First-principles data

CH3C(CH)CH3(ads) → CH3C(C)CH3(ads) + H(ads) on the Ir(111) surface | r²SCAN+rVV10//rev-vdW-DF2 (remark: not checked against measurements) | reaction energy for separately adsorbed reactants and products: -0.75 eV
ordinary Si-O bond in the near-interface region of a-SiO2 on a-InGaZnO4, model 2, 2.1 Å into the amorphous SiO2 from interface 1, total charge 0, reaction: Si-O + HCl → Si-Cl + H-O | r²SCAN+rVV10 + transition-state theory with a kT/h prefactor (remark: one path at one site in one model; may include a change elsewhere in the stack; not checked against measurements) | log10(k_forward [s⁻¹]), ZPE included, at 125 °C: -7.3 | log10(k_forward [s⁻¹]), ZPE included, at 400 °C: 1.2 | common logarithm of the zero-point-corrected back-reaction rate in s⁻¹ at 125 °C: 10.0 | common logarithm of the zero-point-corrected back-reaction rate in s⁻¹ at 400 °C: 11.4
monoclinic hafnium oxide, chromium replacing hafnium, charge +2, spin 1, about C1 symmetry, nucleus: O with 3 Hf at 2.05 to 2.14 Å, 5.23 Å from the atom with the most spin | PBEsol on HSE06 geometries (remark: a lower, rearranged state exists; not a gapped ground state in this method) | ¹⁷O Fermi contact term: -4.83 MHz | anisotropic ¹⁷O hyperfine coupling constant b (A∥ = a + 2b): -10.3 MHz | CQ(¹⁷O): -1.51 MHz | Voronoi spin population of the atom: 0.133 electrons
gas-phase dissociation GaMe3(PMe3) → GaMe2(PMe3) + CH3 | B2GP-PLYP-D3(BJ)//ωB97X-D3(BJ) (remark: not checked against measurements) | D_0: 3.21 eV
reduced-density amorphous InGaZnO4 (ρ = 4.75 g cm⁻³), O atom (neighbours Ga at 1.81 Å (which has 4 O), Zn at 1.89 Å (4 O), Zn at 1.93 Å (4 O)), quenched, defect-free, sample ID 8 | r²SCAN ΔSCF (remark: not checked against measurements; a learned potential made the glass) | EB(O 1s) − ⟨EB(O 1s, defect-free film)⟩: -0.44 eV
Si(100)-(2×1), with one H on each dimer atom, reaction SiCl4 → SiCl3* + Cl* (opening one of the surface's Si-Si bonds), 1.18 nm² cell, gas at 10 Pa | transition-state theory on HSE06-D3(BJ)//r²SCAN+rVV10 (remark: r2SCAN+rVV10 missed its lab check on sticking probabilities; other bonds change too; with estimated vibrations) | decadic logarithm of the rate coefficient in s⁻¹ for reaction out of the adsorbed state at 250 °C: -7.9
gas-phase dissociative ionization e⁻ + Mo(NtBu)Br → Mo(NtBu) + Br⁺ + 2 e⁻ | r²SCAN-D4//ωB97X-D3(BJ) (remark: not checked against measurements; a ground state's spin is unsure) | thermochemical threshold Eth(0 K): 16.68 eV
amorphous In-Ga-Zn oxide (In:Ga:Zn = 4:2:3), Ga atom (bonded to 4 O; 3.24 Å from the defect) at an O vacancy (charge +2; the missing O was bonded to 1 In, 1 Ga and 2 Zn; nearest metals Zn at 2.3 Å, Zn at 2.3 Å, Ga at 2.9 Å, Ga at 3.2 Å and In at 3.7 Å) | r²SCAN (remark: such values missed their lab check; a learned potential made the glass; includes a lasting rearrangement of the glass) | ⁷¹Ga NMR quadrupolar coupling parameter C_Q: 23.3 MHz | EFG tensor asymmetry: 0.52
formation of AlI* and CH3CH(CH3)O* from Al(CH3CH(CH3)O)I* on the Al-terminated (110) facet of γ-phase TiAl | harmonic transition-state theory on r²SCAN+rVV10//rev-vdW-DF2 (remark: the same calculation in rev-vdW-DF2 missed its lab check on barriers; the slab's lower magnetic state isn't used) | log10 k_fwd (s⁻¹) at 200 °C: 4.5 | log10 k_fwd (s⁻¹) at 300 °C: 5.9 | log10 k_fwd (s⁻¹) at 400 °C: 6.9 | log10 of the reverse rate constant in s⁻¹ at 300 °C, per site at unit coverages: 8.9
SiMe3(OMe) adsorbed on TiN(111), with a full layer of NH in the places of the next N, 1.08 intact molecules per nm² | rev-vdW-DF2 (remark: not checked against measurements; an idealized termination) | adsorption energy E_ads (negative = exothermic): -0.46 eV
the reaction Me-amd* → CH3NC(CH3)NCH2* + H* on Al-terminated RuAl(100), Me-amd: N,N'-dimethylacetamidinate | r²SCAN+rVV10//rev-vdW-DF2 (remark: not checked against measurements) | reaction energy for separately adsorbed reactants and products: 0.69 eV
a-InGaZnO (In:Ga:Zn = 3:1:1), In atom (bonded to 6 O; 3.92 Å from the defect) at an O vacancy holding one H (charge -1; as H on metal; the missing O was bonded to 2 In and 2 Zn; nearest metals Ga at 1.6 Å, In at 1.6 Å, Zn at 2.1 Å, Ga at 3.2 Å and Zn at 3.4 Å) | HSE06 on r²SCAN geometries (remark: such values missed their lab check, which had only other elements; a learned potential made the glass; it may ionize in a larger cell; metals trap two of the electrons, and in HSE06 such forms are almost never as stable as charge +1) | C_Q(¹¹⁵In): 164 MHz
Cs + Cs system (two neutral atoms in free space), pair energy minus the sum of the isolated-atom energies, lowest state found | scalar-relativistic LDA (remark: not checked against measurements) | pair potential V(r) at r = 0.8 Å: 816.0 eV | pair potential V(r) at r = 0.9 Å: 531.2 eV | pair potential V(r) at r = 1 Å: 355.4 eV | pair potential V(r) at r = 1.1 Å: 246.8 eV | pair potential V(r) at r = 1.2 Å: 176.3 eV | pair potential V(r) at r = 1.3 Å: 128.4 eV
gas-phase fragmentation [GeCl2(OH2)]⁺ → [GeCl2]⁺ + H2O | ωB97M-V//ωB97X-D3(BJ) (remark: not checked against measurements) | D(0 K): 1.55 eV
hydroxylated monoclinic ZrO2(-111), with 4.5 bridging OH per nm², reaction MoCl5 → MoCl4* + Cl* at a full inhibitor layer of (dimethylamino)trimethylsilane (bound by SiMe3(NMe2) + H* → SiC3H9* + C2H7N; 3.0 per nm²), 1.33 nm² cell, gas at 10 Pa | transition-state theory on HSE06-D3(BJ)//r²SCAN+rVV10 (remark: not checked against measurements; from a constrained structure, not a true saddle; in the adsorbed product the ligand only bridges to the surface; the product can fall back, so it assumes a further step that takes 1 s; the top may be a constrained point on the way into the layer; with estimated vibrations) | log10 of the site-normalized net reaction rate in s⁻¹ at 250 °C, with competing channels neglected: -8.2 | log10 of the site-normalized net reaction rate in s⁻¹ at 400 °C, with competing channels neglected: -9.5 | log10 of the site-normalized net reaction rate in s⁻¹ at 550 °C, with competing channels neglected: -10.3
polar orthorhombic (Pca21) ZrO2 with Ba on 3.12% of the cation sites and compensating vacancies on 1.56% of the O sites, stress-free, one quasi-random Zr31BaO63 cell, lowest unconstrained path found for polarization reversal in 32 formula units | HSE06 on r²SCAN+rVV10 geometries | computed band gap Eg (at the transition state): 5.41 eV
aqueous [ZrF(OH)2(H2O)4]⁺, pentagonal bipyramidal, singlet | ωB97M-V/SMD//B3LYP-D4 with 12 explicit outer waters | net intrinsic atomic orbital charge of the outer-sphere water molecules: 0.39 e
amorphous MoO3, OH coverage 4.1 nm⁻² (native MoOx model), reaction Ru(tmm)(CO)3 → Ru(tmm)(CO)2* + CO (Ru(tmm)(CO)3 = tricarbonyl(trimethylenemethane)ruthenium) at a full inhibitor layer of 3-hexyne (bound by hexyne + H* → C6H11*; 2.7 per nm²), less one molecule per cell,, slab cell with a surface area of 1.46 nm² | r²SCAN+rVV10 (remark: not checked against measurements; an unconfirmed saddle; one patch of a glass that a learned potential made) | transition-state energy referenced to the reactants at infinite separation: 1.19 eV | activation energy Ea referenced to the adsorbed state: 1.99 eV | ETS(inhibited) − ETS(uninhibited), each at its best site: 0.04 eV
solid LiF (space group Fm-3m), etch reaction LiF(s) + 2 CO(g) → LiF(CO)2(g) | HSE06-D3(BJ)//r²SCAN+rVV10 (remark: only r2SCAN+rVV10 has a lab check's verdict) | overall reaction energy per removed atom: 2.46 eV
Ag–I pair (neutral atoms, isolated), lowest state found, impact parameter b = 0, vs. Ecm | scalar-relativistic Hartree-Fock (remark: not checked against measurements) | r_min at 1 eV: 2.076 Å | r_min at 3 eV: 1.964 Å | r_min at 10 eV: 1.757 Å | r_min at 30 eV: 1.514 Å | r_min at 100 eV: 1.237 Å | r_min at 300 eV: 0.993 Å
a shorted capacitor of tetragonal (P42/nmc) ZrO2 (100) between Ti-ended TiN(111) electrodes, 8 cation planes thick, clamped to the polar phase's lattice, pseudocubic indices, fourfold axis in the plane along the polar phase's long axis, rock-salt TiN strained to fit the film, abrupt single-domain model, at the wider of its two interfaces | r²SCAN+rVV10 (remark: not checked against measurements) | surface density of contacts between the film's O and the electrode's Ti: 22.5 per nm² | shortest O(film)–Ti(electrode) distance: 2.09 Å | average O–Ti contact length (O in the film, Ti in the electrode): 2.17 Å | surface density of contacts between the film's Zr and the electrode's Ti: 26.3 per nm² | shortest Zr(film)–Ti(electrode) distance: 2.86 Å | average Zr–Ti contact length (Zr in the film, Ti in the electrode): 3.35 Å
F–Cl pair (neutral atoms, isolated), pair energy minus the sum of the isolated-atom energies, lowest state found | scalar-relativistic CCSD(T) (remark: not checked against measurements) | pair potential V(r) at r = 0.1 Å: 11322.6 eV | pair potential V(r) at r = 0.125 Å: 7951.1 eV | pair potential V(r) at r = 0.15 Å: 5871.4 eV | pair potential V(r) at r = 0.2 Å: 3479.4 eV | pair potential V(r) at r = 0.25 Å: 2192.5 eV | pair potential V(r) at r = 0.3 Å: 1450.9 eV
pristine anatase TiO2(001), etch step HBr(g) → Br (on 1 Ti) + H (on 1 O) (HBr splitting its H-Br bond, starting over Ti and O), A = 1.28 nm² per surface cell | rev-vdW-DF2//r²SCAN+rVV10 (remark: not checked against measurements) | reaction energy referenced to the separated reactants: -2.02 eV
wz-AlN:B,Lu with 4.17% B and 4.17% Lu as percentages of all cation sites, zero pressure, one Al44B2Lu2N48 SQS | GGA-PBEsol (remark: not checked against measurements) | unit-cell dimension a: 3.115 Å | c-axis lattice constant: 4.976 Å
amorphous Al2O3 with 7.2 OH per nm², reaction O-H* + SiHCl3 → O-SiHCl2* + HCl, 1.11 nm² cell, gas at 10 Pa | transition-state theory on HSE06-D3(BJ)//r²SCAN+rVV10 (remark: r2SCAN+rVV10 missed its lab check on sticking probabilities; includes a surface proton's move; one patch of a glass that a learned potential made; other bonds change too; the slab has a lower form) | log10 of the site-normalized net reaction rate in s⁻¹ at 150 °C, with competing channels neglected: 4.3 | log10 of the site-normalized net reaction rate in s⁻¹ at 250 °C, with competing channels neglected: 4.3 | log10 of the site-normalized net reaction rate in s⁻¹ at 350 °C, with competing channels neglected: 4.3 | log10 of the site-normalized net reaction rate in s⁻¹ at 450 °C, with competing channels neglected: 4.2
(100)-(2×1) Si0.5Ge0.5 with one Cl on each dimer atom, etch step (*Ge)(*Si)SiCl2 + HCl(g) → (*Si)SiCl3 + *GeH (HCl breaking the Si-Ge back bond; once the site has reacted with 1 HCl), A = 1.22 nm² per surface cell | HSE06-D3(BJ)//r²SCAN+rVV10 (remark: r2SCAN+rVV10 missed its lab check on barriers; includes the strain of a crowded layer; one random arrangement of the alloy) | activation energy Ea, referenced to the adsorbed state: 1.79 eV | energy of the TS referenced to the separated reactants: 1.60 eV | overall barrier (largest rise from any state to a later one): 1.79 eV
OH-terminated amorphous SiO2 (4.1 OH nm⁻²), (dimethylamino)dimethyl(3,3,3-trifluoropropyl)silane adsorbed, slab cell with a surface area of 1.45 nm² | ωB97M-V//r²SCAN+rVV10 (remark: not checked against measurements; one patch of a glass that a learned potential made; the slab has a lower form) | molecular E_ads, negative for exothermic adsorption: -1.11 eV
C vacancy near the interface of SiO2 on 4H-SiC(1-100), 4H-SiC side of interface 1, depth 5.6 Å, site with 4 Si neighbors | HSE (remark: one site in one model; this method missed its lab check) | effective correlation energy U for defect charge q = +1: 0.19 eV | effective correlation energy U for defect charge q = 0: 0.98 eV
the gas-phase dissociative ionization e⁻ + InOF → InF⁺ + O + 2 e⁻ | r²SCAN-D4//ωB97X-D3(BJ) (remark: not checked against measurements) | thermochemical threshold Eth(0 K): 12.07 eV
clean Ru(0001), reaction RuO4 → RuO4* (between the inhibitors) at a full inhibitor layer of butylphosphonic acid (bound by BuPO3H2 → PC4H10O3* + ½ H2; 5.7 per nm²), less one molecule per cell,, slab cell with a surface area of 1.57 nm² | r²SCAN+rVV10 (remark: not checked against measurements; other bonds change too; the reference layer relaxed to a lower form) | reaction energy from the separated reactants to the adsorbed products: -4.45 eV
wz-AlN:Mg,Si with 8.33% Mg and 8.33% Si as percentages of all cation sites, (0001) growth plane, +3% biaxial strain, disorder represented by a single quasi-random Al40Mg4Si4N48 supercell | r²SCAN+rVV10 (remark: not checked against measurements) | clamped static relative permittivity perpendicular to the c axis: 8.59 | static relative permittivity εr along c at constant strain: 9.95
gas-phase electron-impact dissociative ionization SnOI + e⁻ → O⁺ + SnI + 2e⁻ | ωB97M-V//ωB97X-D3(BJ) (remark: not checked against measurements) | thermochemical threshold Eth(0 K): 17.12 eV